Calculated properties

TaZnF6 in R-3m was studied in HSE06, where its ΔE_f equals -2.99 eV atom⁻¹. Within PBEsol, Na3H(OH)2 in Imm2 is found to have a ΔE_f of -1.04 eV atom⁻¹. Within r²SCAN, Na2Ca2I3Br3 in R32 is found to have a ΔE_f of -1.85 eV atom⁻¹. AlPdCa in Cmcm was studied in r²SCAN, where its ΔE_f equals -0.73 eV atom⁻¹. LuY3Te4 in Pm-3m was studied in r²SCAN, where its ΔE_f equals -1.44 eV atom⁻¹. Zn2NCl in I-42d was studied in r2SCAN+rVV10, where its ΔE_f equals -0.67 eV atom⁻¹. Na2CsSb in Pmmn was studied in r2SCAN+rVV10, where its ΔE_f equals -0.56 eV atom⁻¹. HgAuRa2 in Fm-3m was studied in r²SCAN, where its ΔE_f equals -0.55 eV atom⁻¹.